Simulation summary

PBEsol run on KAgC2N2 (R-3m) finished: lowest q = 0 optical phonon frequency ν_opt (minus sign if imaginary) = 51.98 cm⁻¹, lowest photon energy hν with α ≥ 10 μm⁻¹ = 3.528 eV, reflectivity R(λ = 589 nm) = 7.492 %, RI at 589 nm = 1.754, extinction coefficient at 589 nm = 0.000, RI at 193 nm = 1.933 [lab value: KAgC2N2 (trigonal (F5_10), P-31c): refractive index = 1.6035 (at 589 nm, along c)]
PET-OMat-S (machine-learned potential) run on cubic Al1 N1 Y3 (Pm3̄m) finished: lowest q = 0 optical phonon frequency ν_opt (minus sign if imaginary) = 138.1 cm⁻¹
MACE-MPA-0 (machine-learned potential) run on orthorhombic Mg4 Pt2 Sr1 Y1 (Amm2) finished: lowest q = 0 optical phonon frequency ν_opt (minus sign if imaginary) = 54.85 cm⁻¹
Stillinger-Weber (force field) run on trigonal ordered Hg₀.₅Zn₀.₅Se₀.₈₇₅Te₀.₁₂₅ (P3m1) finished: lowest q = 0 optical phonon frequency ν_opt (minus sign if imaginary) = 17.73 cm⁻¹
SevenNet-l3i5 (machine-learned potential) run on tetragonal Ba2 Mg1 N1 Zn1 (P4/mmm) finished: lowest q = 0 optical phonon frequency ν_opt (minus sign if imaginary) = 46.93 cm⁻¹
PET-OMAD-S (machine-learned potential) run on SrAuAl2Ge (I4mm) finished: lowest q = 0 optical phonon frequency ν_opt (minus sign if imaginary) = 79.14 cm⁻¹
PET-OMat-S (machine-learned potential) run on rhombohedral Co9 Ti1 V1 W1 (R3m) finished: lowest q = 0 optical phonon frequency ν_opt (minus sign if imaginary) = 118.4 cm⁻¹
MACE-MPA-0 (machine-learned potential) run on orthorhombic Cu1 Na2 S4 Sb1 (Amm2) (remark: doubtful: it relaxed to a cell whose proportions differ from the given one's by over 8%) finished: lowest q = 0 optical phonon frequency ν_opt (minus sign if imaginary) = 39.87 cm⁻¹
PET-OMAD-S (machine-learned potential) run on cubic Ag3 Zn1 (Pm3̄m), fixed Ag₃Hg cell finished: lowest q = 0 optical phonon frequency ν_opt (minus sign if imaginary) = 74.66 cm⁻¹
PBEsol run on Cs2AgSiBr5Cl (I4mm) finished: lowest q = 0 optical phonon frequency ν_opt (minus sign if imaginary) = 36.76 cm⁻¹
MACE-MPA-0 (machine-learned potential) run on monoclinic Fe1 O6 Ru1 Ti2 (Cm) (remark: doubtful: it relaxed to a cell whose proportions differ from the given one's by over 8%) finished: lowest q = 0 optical phonon frequency ν_opt (minus sign if imaginary) = 36.47 cm⁻¹
r²SCAN run on hexagonal Al1 As1 H1 Na1 (P6₃mc) finished: lowest q = 0 optical phonon frequency ν_opt (minus sign if imaginary) = 60.40 cm⁻¹
PBEsol run on orthorhombic Hf3 Ni1 O1 (Cmcm) finished: lowest q = 0 optical phonon frequency ν_opt (minus sign if imaginary) = 67.40 cm⁻¹
MACE-MPA-0 (machine-learned potential) run on tetragonal Ag2 Pt1 Y3 (P4/mmm) finished: lowest q = 0 optical phonon frequency ν_opt (minus sign if imaginary) = 49.25 cm⁻¹
PET-OMat-S (machine-learned potential) run on trigonal Mo1 N2 Zr1 (P3m1) finished: lowest q = 0 optical phonon frequency ν_opt (minus sign if imaginary) = 65.82 cm⁻¹
r2SCAN+D3(BJ) run on monoclinic C₆H₃Cl₂NO₂ (P2₁/m) finished: lowest q = 0 optical phonon frequency ν_opt (minus sign if imaginary) = 21.93 cm⁻¹
PET-OMat-S (machine-learned potential) run on tetragonal Au1 Co2 Hf2 (P4/mbm) finished: lowest q = 0 optical phonon frequency ν_opt (minus sign if imaginary) = 69.66 cm⁻¹
PET-OMat-S (machine-learned potential) run on orthorhombic Co1 Mo1 Ta1 Ti1 (Imm2) finished: lowest q = 0 optical phonon frequency ν_opt (minus sign if imaginary) = 128.4 cm⁻¹
PET-OMAD-S (machine-learned potential) run on hexagonal C1 In1 Li1 (P6₃/mmc) finished: lowest q = 0 optical phonon frequency ν_opt (minus sign if imaginary) = -175.2 cm⁻¹
PET-OMat-S (machine-learned potential) run on tetragonal N1 O1 V4 (I4₁md) finished: lowest q = 0 optical phonon frequency ν_opt (minus sign if imaginary) = 163.4 cm⁻¹
MACE-MPA-0 (machine-learned potential) run on orthorhombic Co2 Er1 Zr1 (Amm2) finished: lowest q = 0 optical phonon frequency ν_opt (minus sign if imaginary) = 108.5 cm⁻¹
LDA run on half-Heusler MgCuSb (F-43m), -1.5% biaxial strain in the (001) plane finished: lowest q = 0 optical phonon frequency ν_opt (minus sign if imaginary) = 176.0 cm⁻¹
MACE-MPA-0 (machine-learned potential) run on Sc6ZrNb (Pmm2) finished: lowest q = 0 optical phonon frequency ν_opt (minus sign if imaginary) = 92.96 cm⁻¹
HSE06 run on orthorhombic Al1 Mo1 Pt1 (Cmmm) finished: lowest q = 0 optical phonon frequency ν_opt (minus sign if imaginary) = -68.74 cm⁻¹
PET-OMat-S (machine-learned potential) run on tetragonal Cd1 Li2 Si1 Te4 (I4̄2m) finished: lowest q = 0 optical phonon frequency ν_opt (minus sign if imaginary) = 42.65 cm⁻¹
PET-MAD-S 1.6 (machine-learned potential) run on LaGa2 (P6/mmm), -3.6% biaxial strain in the (11-20) plane, other dimensions held finished: lowest q = 0 optical phonon frequency ν_opt (minus sign if imaginary) = -46.44 cm⁻¹
PBEsol run on rhombohedral ordered AlSb₀.₈As₀.₂ (R3̄m) finished: lowest q = 0 optical phonon frequency ν_opt (minus sign if imaginary) = 47.74 cm⁻¹
PET-OMAD-S (machine-learned potential) run on tetragonal ordered NaIn₀.₅Ga₀.₅Te₂ (I4̄2m) finished: lowest q = 0 optical phonon frequency ν_opt (minus sign if imaginary) = 29.89 cm⁻¹
MACE-MPA-0 (machine-learned potential) run on PtNi3Ge4 (Pm) finished: lowest q = 0 optical phonon frequency ν_opt (minus sign if imaginary) = 74.61 cm⁻¹
PBEsol run on trigonal Cl3 Cs1 Na2 (P3̄m1) finished: lowest q = 0 optical phonon frequency ν_opt (minus sign if imaginary) = 59.56 cm⁻¹, orientationally averaged electronic relative permittivity εr,∞ = 2.647, polarization-averaged long-wavelength refractive index = 1.627, double refraction (ne − no) = 0.022
MACE-MPA-0 (machine-learned potential) run on tetragonal Bi1 Ni1 O4 (I4₁md) finished: lowest q = 0 optical phonon frequency ν_opt (minus sign if imaginary) = 86.64 cm⁻¹
CHGNet 0.3.0 (machine-learned potential) run on trigonal Fe3 O9 Sc1 Sr2 (P3̄m1) finished: lowest q = 0 optical phonon frequency ν_opt (minus sign if imaginary) = -298.9 cm⁻¹